Crystal	Symmetry	Case	Theory	Remark	Energy of formation [eV]
rhombohedral Hf4O	R-3, #148	N_i[0] center, 30-atom supercell, O-rich conditions	GGA-PBEsol	-	-3.90
GaB4P5	Imm2	neutral P vacancy (next to 2 B and 2 Ga), 30-atom cell, from the pure elements	SevenNet-l3i5 (machine-learned potential)	-	1.48
tetragonal NbW2Mo5	I4/mmm, #139	v_W[0] center, 32-atom simulation cell, with respect to the elemental phases	r2SCAN+D3(BJ)	-	4.25
triclinic Cs2Hg3Ge2S8	P-1, #2	H_i[0] center, 30-atom simulation cell, with respect to the elemental phases	HSE	doubtful: it includes the strain energy of another functional's geometry	1.88
Ti4AuInN2	P-6m2	neutral Ti-on-Au antisite, 32-atom cell, from the pure elements	r²SCAN	-	0.70
rhombohedral HgZn4S2Te3	R3m, #160	v_S[0] center (site 2 of 2), 40-atom simulation cell, with respect to the elemental phases	rMS-RPBEl	doubtful: it includes the strain energy of another functional's geometry	3.28
trigonal InMnVF6	P312, #149	Va_F[0] center, 27-atom simulation cell, with respect to the elemental phases	GGA-PBEsol	-	4.90
tetragonal SrLa2Bi9	P4/mmm, #123	v_Bi[0] center (site 3 of 4), 24-atom simulation cell, with respect to the elemental phases	HSE	doubtful: it includes the strain energy of another functional's geometry	0.67
monoclinic HfMoPt4Si6	Pm, #6	v_Si[0] center (next to 2 Hf, 4 Pt and 2 Si), 24-atom simulation cell, with respect to the elemental phases	OFR2	doubtful: it includes the strain energy of another functional's geometry	2.09
Co4Ni3Ag	P2/m	neutral Ni vacancy (next to 8 Co and 4 Ni), 32-atom cell, from the pure elements	r²SCAN	-	1.90
tetragonal BaYCo4P4	P4/mmm, #123	N_i[0] center, 40-atom simulation cell, with respect to the elemental phases	SOGGA11	doubtful: it includes the strain energy of another functional's geometry	0.66
Sr2MgIn7	P-4m2	neutral C interstitial, 30-atom cell, from the pure elements	r2SCAN+SOC	doubtful: it includes the strain energy of another functional's geometry	3.29
trigonal VW4CN4	P3m1, #156	Va_W[0] center (site 4 of 4), 40-atom simulation cell, with respect to the elemental phases	rev-vdW-DF2	doubtful: it includes the strain energy of another functional's geometry	-0.86
Ca2HfZrSb4	P2/m	neutral Sb-on-Hf antisite, 32-atom cell, from the pure elements	GGA-PBEsol	-	2.08
tetragonal Ir2CoAl3	P4/mmm, #123	v_Ir[0] center, 24-atom simulation cell, with respect to the elemental phases	PET-OMat-S (machine-learned potential)	-	1.95
monoclinic In4GaAs5	Cm, #8	v_As[0] center (site 5 of 5), 30-atom simulation cell, with respect to the elemental phases	DFT-LDA	doubtful: it includes the strain energy of another functional's geometry	2.61
rhombohedral Pd5Sn	R32, #155	Sn_Pd[0] center (next to 10 Pd and 2 Sn), 24-atom supercell, Sn-rich conditions	PET-MAD-S 1.6 (machine-learned potential)	-	-1.13
orthorhombic CsMg3CdAs3	Pmm2, #25	F_i[0] center, 32-atom simulation cell, with respect to the elemental phases	r²SCAN	-	-3.23
tetragonal Sr2Zn7Al	P-4m2, #115	v_Zn[0] center (site 4 of 5), 30-atom simulation cell, with respect to the elemental phases	r2SCAN+rVV10	-	1.18
tetragonal Fe4IrCoSi2	P-4m2, #115	v_Ir[0] center, 32-atom simulation cell, with respect to the elemental phases	GGA-PBEsol	-	1.13
monoclinic La4InCl5	C2/m, #12	v_La[0] center (next to 4 Cl and 2 In), 30-atom simulation cell, with respect to the elemental phases	r²SCAN	-	1.26
tetragonal Cs3Au2I	P4/mmm, #123	v_Au[0] center, 24-atom simulation cell, with respect to the elemental phases	GGA-PBEsol	-	0.26
monoclinic ZrTi3V2Si6	Pm, #6	N_i[0] center, 24-atom simulation cell, with respect to the elemental phases	HSE	doubtful: it includes the strain energy of another functional's geometry	-0.70
orthorhombic Mn2PdAu3	Cmmm, #65	v_Au[0] center (next to 4 Au, 6 Mn and 2 Pd), 36-atom simulation cell, with respect to the elemental phases	N12	doubtful: it includes the strain energy of another functional's geometry	1.84